Within harmonic transition-state theory on rev-vdW-DF2, the reaction Al(EtCp)(CH3)2* → Al(CH3)2* + (EtCp)* on Al-terminated Ni2Al3(10-11) (remark: this method missed its lab check on barriers) is found to have a log10 of the reverse reaction rate per site in s⁻¹ at unit coverages and 300 °C of 7.0 and a log10 of the reactive sticking coefficient at 300 °C of 0.0.

SiH$_3$CH$_2$CHCH$_2$_ad → CH$_2$CHCH$_2$_ad + SiH$_3$_ad on NiSi(010) (Ni/Si-term., b < a < c) was studied in harmonic transition-state theory on rev-vdW-DF2 (remark: this method missed its lab check on barriers; a pose with a barely broken bond is lower; a much lower path may exist), where its log10 of the reverse reaction rate per site in s⁻¹ at unit coverages and 300 °C equals 2.8.

the reaction Ti(cyclo[CCHCHCHCH])(CH3)2(Cp)* → Ti(CH3)2(Cp)* + cyclo[CCHCHCHCH]* on Si-terminated TiSi(210) (axes b < c < a) was studied in harmonic transition-state theory on optB88-vdW//rev-vdW-DF2 (remark: the same calculation in rev-vdW-DF2 missed its lab check on barriers), where its log10 of the reverse reaction rate per site in s⁻¹ at unit coverages and 300 °C equals -1.2.

the reaction RuO(cymene)* → RuO* + cymene* on Ru(10-15) (cymene: p-cymene) was studied in harmonic transition-state theory on RPBE//rev-vdW-DF2, where its log10 of the reverse reaction rate per site in s⁻¹ at unit coverages and 300 °C equals 8.8.

the reaction HI* → H* + I* on Rh(111) precovered with 7.0 Cl per nm² (1.01 nm² cell) was studied in harmonic transition-state theory on rev-vdW-DF2 (remark: this method missed its lab check on clean surfaces' barriers), where its log10 of the reverse reaction rate per site in s⁻¹ at unit coverages and 300 °C equals 4.6.

Within harmonic transition-state theory on RPBE//rev-vdW-DF2, the surface reaction SiH$_2$I$_2$* → SiHI$_2$* + H* on silicon-terminated tetragonal WSi$_2$(112) precovered with 4.0 N(CH$_3$)$_2$/nm² (cell cross-section 1.24 nm^2) (remark: the barrier may be too low, as DFT didn't follow the whole path) is found to have a log10 of the reverse reaction rate per site in s⁻¹ at unit coverages and 300 °C of 11.4 and a log10 of the reactive uptake coefficient at 300 °C, excluding site blocking by the layer of -15.9.

the reaction Rh(CH2CHCH2)(CO)* → Rh(CO)* + CH2CHCH2* on Al/Rh-terminated RhAl(110) precovered with 4.9 AlCl per nm² (1.01 nm² cell) was studied in harmonic transition-state theory on r2SCAN+rVV10//rev-vdW-DF2 (remark: the same calculation in rev-vdW-DF2 missed its lab check on clean surfaces' barriers), where its log10 of the reverse reaction rate per site in s⁻¹ at unit coverages and 300 °C equals 3.7.

Within harmonic transition-state theory on r2SCAN+rVV10//rev-vdW-DF2, the reaction Si3H8* → SiH3SiHSiH3* + H* on Si-terminated tetragonal MoSi2(112) precovered with 5.6 I per nm² (1.24 nm² cell) (remark: the same calculation in rev-vdW-DF2 missed its lab check on clean surfaces' barriers; the surface itself rearranges; the layer rearranges into a higher form than its reference, and a lower one may exist; the barrier may be far too high, as the path may not begin at the reactant's lowest pose; the search may have missed a lower arrangement of the layer) is found to have a log10 of the reverse reaction rate per site in s⁻¹ at unit coverages and 300 °C of 1.3.